Calculated properties

r2SCAN meta-GGA predicts that K2LuInO4 (potassium lutetium indium oxide) (#10) has a lowest optical phonon at the zone centre (negative if imaginary) of 104.6 cm⁻¹, a mean electronic relative permittivity of 3.530 and a long-wavelength refractive index (mean over directions) of 1.879. DFT (PBEsol) predicts that the Mg-Hf-Cu-Ga compound MgHfCu2Ga2 (#164) has an energy of formation of -0.34 eV per atom.